Calculated properties

TlGaSeTe [#164] by optB86b-vdW => density of states within about 0.2 eV of the Fermi level 0.140 states/eV per atom
BaPbZr2O6 [P4/mmm] by PET-OMAD-S (machine-learned potential) => volume 14 Å³/atom